Within r2SCAN+rVV10, Ba3Th2ZrAs6 in C2/m, monoclinic is found to have an effective mass mn* for electrons 2° away from [101] of 0.22 mₑ, a me*[010] of 0.24 mₑ and a conduction-band effective mass along the [10−1] axis of 0.25 mₑ.
Within r2SCAN+rVV10, Hg3SbI3 in Pm, monoclinic is found to have a me*[010] of 0.049 mₑ, an effective mass mn* for electrons 19° away from [10−1] of 0.25 mₑ and an effective mass mn* for electrons 17° away from [101] of 0.60 mₑ.
Within r2SCAN+rVV10, HgAuSe in C2/m, monoclinic is found to have a conduction-band effective mass along the [10−1] axis of 0.12 mₑ, a me*[010] of 0.27 mₑ and an effective mass mn* for electrons 15° away from [101] of 0.61 mₑ.
Within r2SCAN+rVV10, Cs2GeS3 in C2/m, monoclinic is found to have an effective mass mn* for electrons 21° away from [101] of 1.3 mₑ, a me*[010] of 2.9 mₑ and a conduction-band effective mass along the [10−1] axis of 3.7 mₑ.
Na2CeScCl8 in P2/m, monoclinic was studied in r2SCAN+U, where its me*[010] equals 2.9 mₑ.
Within r2SCAN+U+rVV10, RbLiMnI4 in I-4 is found to have an effective mass of electrons in the (001) plane of 2.1 mₑ and an electron effective mass me* along the c direction of 3.8 mₑ.
Within r²SCAN, CsMgH3 in R-3m, rhombohedral is found to have an effective mass of electrons in the (001) plane of 0.40 mₑ and an electron effective mass me* along the c direction of 0.42 mₑ.
Pr2SbO5F in P21/c, monoclinic was studied in r²SCAN, where its electron eff. mass (2° off the (100) normal) equals 0.59 mₑ, its me*[010] equals 0.83 mₑ and its effective mass mn* for electrons 2° away from the c axis equals 0.97 mₑ.
BaYFeO4 in Pnma was studied in r2SCAN+U, where its me*[010] equals 4.3 mₑ, its effective electron mass in the a direction equals 10 mₑ and its electron effective mass me* along the c direction equals 22 mₑ.
Within r2SCAN+rVV10, Tl3Pu2TiTe6 in C2/m, monoclinic is found to have an electron effective mass along a direction 8° from [100] of 6.1 mₑ, a me*[010] of 8.7 mₑ and an electron effective mass me* at 8° from the (001) normal of 19 mₑ.
Li2YZrF8 in I-4, tetragonal was studied in r²SCAN, where its effective mass of electrons in the (001) plane equals 20 mₑ and its electron effective mass me* along the c direction equals 42 mₑ.
KHoMo2O8 in Pbcn, orthorhombic was studied in r²SCAN, where its electron effective mass me* along the c direction equals 2.5 mₑ, its effective electron mass in the a direction equals 3.4 mₑ and its me*[010] equals 19 mₑ.
Within r2SCAN+rVV10, C6H4BrNO2Pb in C2/c, monoclinic is found to have an effective mass mn* for electrons 3° away from [10−1] of 4.7 mₑ, an effective mass mn* for electrons 20° away from [101] of 20 mₑ and a me*[010] of 45 mₑ.
Within r2SCAN+U+rVV10, RbNaFeCl4 in P21 is found to have an effective electron mass in the a direction of 18 mₑ and a me*[010] of 24 mₑ.
KNd(CO3)2 in Pmn21 was studied in r²SCAN, where its me*[010] equals 1.6 mₑ, its effective electron mass in the a direction equals 1.8 mₑ and its electron effective mass me* along the c direction equals 4.8 mₑ.
Within r2SCAN+U, ZnNiCoO(PO4)2 in Pnma, orthorhombic is found to have a me*[010] of 0.72 mₑ, an effective electron mass in the a direction of 34 mₑ and an electron effective mass me* along the c direction of 37 mₑ.
KTaCl6 in C2/c was studied in r2SCAN+rVV10, where its me*[010] equals 2.3 mₑ, its effective mass mn* for electrons 4° away from the c axis equals 2.5 mₑ and its electron eff. mass (4° off the (100) normal) equals 3.2 mₑ.
In2ZrBr4Cl2 in C2/m, monoclinic was studied in r2SCAN+rVV10, where its me*[010] equals 0.94 mₑ, its effective mass mn* for electrons 8° away from [10−1] equals 1.5 mₑ and its effective mass mn* for electrons 24° away from [101] equals 7.6 mₑ.
Within r²SCAN, Ba3MgTiWO9 in P63mc, hexagonal is found to have an effective mass of electrons in the (001) plane of 1.8 mₑ and an electron effective mass me* along the c direction of 1.5 mₑ.
ZnV3O8 in Iba2, orthorhombic was studied in r2SCAN+U, where its me*[010] equals 4.8 mₑ, its electron effective mass me* along the c direction equals 5.4 mₑ and its effective electron mass in the a direction equals 9.0 mₑ.
Within r2SCAN+rVV10, LaAcS4 in Cm, monoclinic is found to have a conduction-band effective mass along the [10−1] axis of 0.25 mₑ, an effective mass mn* for electrons 4° away from [101] of 2.8 mₑ and a me*[010] of 3.4 mₑ.
Within r²SCAN, AgGaO(SO4) in C2/c, monoclinic is found to have an effective mass mn* for electrons 3° away from the c axis of 0.38 mₑ, a me*[010] of 0.39 mₑ and an electron eff. mass (3° off the (100) normal) of 0.50 mₑ.
CaLaAl3O7 in P21, monoclinic was studied in r²SCAN, where its effective mass mn* for electrons 22° away from [101] equals 0.53 mₑ, its me*[010] equals 0.57 mₑ and its conduction-band effective mass along the [10−1] axis equals 0.60 mₑ.
Within r²SCAN, monoclinic Y2MoO6 is found to have an effective mass mn* for electrons 4° away from the c axis of 5.0 mₑ, an electron eff. mass (4° off the (100) normal) of 34 mₑ and a me*[010] of 48 mₑ.
Within r²SCAN, RbPbCuF6 in Imma is found to have an effective electron mass in the a direction of 1.9 mₑ, an electron effective mass me* along the c direction of 28 mₑ and a me*[010] of 36 mₑ.
Within r2SCAN+rVV10, AgB2AsO6 in C2/c, monoclinic is found to have an electron effective mass me* at 13° from the (001) normal of 0.62 mₑ, a me*[010] of 0.63 mₑ and an electron effective mass along a direction 13° from [100] of 0.89 mₑ.
VO2 in C2/m, monoclinic was studied in r2SCAN+U, where its electron eff. mass (13° off the (100) normal) equals 2.2 mₑ, its me*[010] equals 2.5 mₑ and its effective mass mn* for electrons 13° away from the c axis equals 6.5 mₑ.
Cs6HgBr5 in C2/m, monoclinic was studied in r2SCAN+rVV10, where its electron effective mass along a direction 13° from [100] equals 2.0 mₑ, its me*[010] equals 2.6 mₑ and its electron effective mass me* at 13° from the (001) normal equals 3.8 mₑ.
Within r²SCAN, BaSbO2F in Cmcm is found to have an electron effective mass me* along the c direction of 0.49 mₑ, an effective electron mass in the a direction of 0.80 mₑ and a me*[010] of 28 mₑ.
KPb2UCl8 in P2/m, monoclinic was studied in r2SCAN+U, where its me*[010] equals 0.39 mₑ, its effective mass mn* for electrons 15° away from the c axis equals 1.3 mₑ and its electron eff. mass (15° off the (100) normal) equals 5.8 mₑ.
Within r²SCAN, Rb6Si2O7 in P21/c, monoclinic is found to have an effective mass mn* for electrons 22° away from [101] of 0.42 mₑ, an effective mass mn* for electrons 11° away from [10−1] of 0.45 mₑ and a me*[010] of 0.46 mₑ.
Within r2SCAN+rVV10, PdF4 in P2/c, monoclinic is found to have an effective mass mn* for electrons 14° away from [101] of 2.6 mₑ, a me*[010] of 6.2 mₑ and an effective mass mn* for electrons 22° away from [10−1] of 7.7 mₑ.